First-principles data

reduction of [VO$_2$F$_2$(OH)]²⁻ by e⁻ and H⁺ to [VOF$_2$(OH)$_2$]²⁻ in water | LC-ωPBE-D3(BJ)/SMD//B3LYP-D4 with no outer waters (remark: the same calculation in ωB97M-V/SMD missed its lab check; the method's mean absolute error on like measurements is 0.44 V) | standard reduction potential vs SHE: 0.90 V
the aqueous half-reaction [WOF5(OH)]²⁻ + H⁺ + e⁻ ⇌ [WOF5]²⁻ + H2O | ωB97M-V/SMD//B3LYP-D4 with 12 explicit outer waters (remark: the method's mean absolute error on like measurements is 0.19 V) | standard reduction potential vs SHE: 0.37 V
reduction of aqueous [WOF(OH)$_2$(H$_2$O)$_2$] by one electron and one H⁺ to give [WF(OH)$_3$(H$_2$O)$_2$] | ωB97M-V/SMD//B3LYP-D4 with 12 explicit outer waters (remark: the method's mean absolute error on like measurements is 0.19 V) | standard reduction potential vs SHE: -0.93 V
aqueous half-reaction [VO2F2]⁻ + H2O + e⁻ ⇌ [VOF2(OH)2]²⁻ | ωB97M-V/SMD//B3LYP-D4 with no outer waters and a literature proton hydration energy (remark: this method missed its lab check; the method's mean absolute error on like measurements is 0.49 V) | standard reduction potential vs SHE: 0.02 V
the aqueous half-reaction [CrF3(H2O)3] + e⁻ ⇌ [CrF3(H2O)2]⁻ + H2O | PBE0-D3(BJ)/SMD//B3LYP-D4 with 12 explicit outer waters (remark: the method's mean absolute error on like measurements is 0.19 V) | standard reduction potential vs SHE: -0.64 V
aqueous half-reaction [TiOCl2(OH)2]²⁻ + H2O + H⁺ + e⁻ ⇌ [TiCl2(OH)3(H2O)]²⁻ | ωB97M-V/C-PCM//B3LYP-D4 with no outer waters (remark: the same calculation in ωB97M-V/SMD missed its lab check) | standard reduction potential vs SHE: -0.32 V
the aqueous half-reaction [TeO2F3(OH)]²⁻ + 2 H⁺ + 2 e⁻ ⇌ [TeOF3(OH)]²⁻ + H2O | ωB97M-V/SMD//B3LYP-D4 with 12 explicit outer waters plus a DLPNO-CCSD(T) correction found without them (remark: the method's mean absolute error on like measurements is 0.08 V) | standard reduction potential vs SHE: 1.03 V